Computed values

* gas-phase reaction ZnMeCl → ZnMe + Cl: a collision-limit estimate on ωB97M-V//PBE0-D3(BJ) (remark: not checked against measurements) log10 of an upper bound on the high-pressure rate constant in s⁻¹ (200 °C) -33.9, log10 of an upper bound on the high-pressure rate constant in s⁻¹ (300 °C) -25.1, log10 of an upper bound on the high-pressure rate constant in s⁻¹ (400 °C) -18.9
* the gas-phase reaction SbBr → Sb + Br: a collision-limit estimate on CCSD(T)//PBE0-D3(BJ) (remark: not checked against measurements) log10 of an upper bound on the high-pressure rate constant in s⁻¹ (200 °C) -12.1, log10 of an upper bound on the high-pressure rate constant in s⁻¹ (300 °C) -7.5, log10 of an upper bound on the high-pressure rate constant in s⁻¹ (400 °C) -4.3
* gas-phase reaction Fe(hfac)2 → Fe(hfac) + hfac, hfac: hexafluoroacetylacetonato: a collision-limit estimate on ωB97M(2)//PBE0-D3(BJ) (remark: not checked against measurements; a ground state's spin is unsure) log10 of an upper bound on the high-pressure rate constant in s⁻¹ (200 °C) -33.7, log10 of an upper bound on the high-pressure rate constant in s⁻¹ (300 °C) -24.0, log10 of an upper bound on the high-pressure rate constant in s⁻¹ (400 °C) -17.2
* gas-phase reaction [RuCp(CO)2]2 → 2 RuCp(CO)2: a collision-limit estimate on CCSD(T)//PBE0-D3(BJ) (remark: not checked against measurements) log10 of an upper bound on the high-pressure rate constant in s⁻¹ (200 °C) -5.0, log10 of an upper bound on the high-pressure rate constant in s⁻¹ (300 °C) -0.5, log10 of an upper bound on the high-pressure rate constant in s⁻¹ (400 °C) 2.6
* the gas-phase reaction Y(SiH3)3 → Y(SiH3)2 + SiH3: a collision-limit estimate on ωB97M(2)//PBE0-D3(BJ) (remark: not checked against measurements) log10 of an upper bound on the high-pressure rate constant in s⁻¹ (200 °C) -9.1, log10 of an upper bound on the high-pressure rate constant in s⁻¹ (300 °C) -4.6, log10 of an upper bound on the high-pressure rate constant in s⁻¹ (400 °C) -1.4
* the gas-phase reaction [WF5]2 → 2 WF5: a collision-limit estimate on ωB97M-V//PBE0-D3(BJ) (remark: not checked against measurements; a ground state's spin is unsure) log10 of an upper bound on the high-pressure rate constant in s⁻¹ (200 °C) 4.2, log10 of an upper bound on the high-pressure rate constant in s⁻¹ (300 °C) 7.0, log10 of an upper bound on the high-pressure rate constant in s⁻¹ (400 °C) 8.9
* gas-phase reaction Zr(NH2)2(NMe2)2 → Zr(NH2)(NMe2)2 + NH2: a collision-limit estimate on ωB97M(2)//PBE0-D3(BJ) (remark: not checked against measurements) log10 of an upper bound on the high-pressure rate constant in s⁻¹ (200 °C) -28.1, log10 of an upper bound on the high-pressure rate constant in s⁻¹ (300 °C) -20.1, log10 of an upper bound on the high-pressure rate constant in s⁻¹ (400 °C) -14.6
* gas-phase reaction ScF → Sc + F: a collision-limit estimate on ωB97M(2)//PBE0-D3(BJ) (remark: not checked against measurements; a ground state's spin is unsure) log10 of an upper bound on the high-pressure rate constant in s⁻¹ (200 °C) -49.1, log10 of an upper bound on the high-pressure rate constant in s⁻¹ (300 °C) -37.8, log10 of an upper bound on the high-pressure rate constant in s⁻¹ (400 °C) -29.8
* gas-phase reaction SnMe3(hmds) → SnMe3 + hmds, hmds: bis(trimethylsilyl)amido: a collision-limit estimate on r²SCAN-D4//PBE0-D3(BJ) (remark: not checked against measurements) log10 of an upper bound on the high-pressure rate constant in s⁻¹ (200 °C) -13.9, log10 of an upper bound on the high-pressure rate constant in s⁻¹ (300 °C) -7.8, log10 of an upper bound on the high-pressure rate constant in s⁻¹ (400 °C) -3.6
* gas-phase reaction SnH3(OiPr) → SnH2(OiPr) + H: a collision-limit estimate on ωB97M-V//PBE0-D3(BJ) (remark: not checked against measurements) log10 of an upper bound on the high-pressure rate constant in s⁻¹ (200 °C) -17.3, log10 of an upper bound on the high-pressure rate constant in s⁻¹ (300 °C) -11.3, log10 of an upper bound on the high-pressure rate constant in s⁻¹ (400 °C) -7.1
* gas-phase reaction VCl3(OSiMe3) → VCl3 + OSiMe3: a collision-limit estimate on ωB97M(2)//PBE0-D3(BJ) (remark: not checked against measurements) log10 of an upper bound on the high-pressure rate constant in s⁻¹ (200 °C) -26.5, log10 of an upper bound on the high-pressure rate constant in s⁻¹ (300 °C) -18.5, log10 of an upper bound on the high-pressure rate constant in s⁻¹ (400 °C) -12.9
* gas-phase reaction AlMeCl2(PH3) → AlMeCl2 + PH3: a collision-limit estimate on ωB97M-V//PBE0-D3(BJ) (remark: not checked against measurements) log10 of an upper bound on the high-pressure rate constant in s⁻¹ (200 °C) 10.8, log10 of an upper bound on the high-pressure rate constant in s⁻¹ (300 °C) 11.9, log10 of an upper bound on the high-pressure rate constant in s⁻¹ (400 °C) 12.6
* the gas-phase reaction Co(CO)2(NO)(NH3) → Co(CO)2(NO) + NH3: a collision-limit estimate on ωB97M-V//PBE0-D3(BJ) (remark: not checked against measurements; spin-contaminated) log10 of an upper bound on the high-pressure rate constant in s⁻¹ (200 °C) 7.6, log10 of an upper bound on the high-pressure rate constant in s⁻¹ (300 °C) 9.4, log10 of an upper bound on the high-pressure rate constant in s⁻¹ (400 °C) 10.5
* gas-phase reaction AlF3(PMe3) → AlF3 + PMe3: a collision-limit estimate on ωB97M(2)//PBE0-D3(BJ) (remark: not checked against measurements) log10 of an upper bound on the high-pressure rate constant in s⁻¹ (200 °C) 2.0, log10 of an upper bound on the high-pressure rate constant in s⁻¹ (300 °C) 4.7, log10 of an upper bound on the high-pressure rate constant in s⁻¹ (400 °C) 6.7
* gas-phase reaction PbBr2 → PbBr + Br: a collision-limit estimate on PBE0-D3(BJ) (remark: not checked against measurements; spin-orbit coupling is treated only roughly) log10 of an upper bound on the high-pressure rate constant in s⁻¹ (200 °C) -15.1, log10 of an upper bound on the high-pressure rate constant in s⁻¹ (300 °C) -9.7, log10 of an upper bound on the high-pressure rate constant in s⁻¹ (400 °C) -6.0
* the gas-phase reaction [Cu(OH)]2 → 2 Cu(OH): a collision-limit estimate on CCSD(T)//PBE0-D3(BJ) (remark: not checked against measurements; a large T1 diagnostic) log10 of an upper bound on the high-pressure rate constant in s⁻¹ (200 °C) -7.1, log10 of an upper bound on the high-pressure rate constant in s⁻¹ (300 °C) -3.0, log10 of an upper bound on the high-pressure rate constant in s⁻¹ (400 °C) -0.1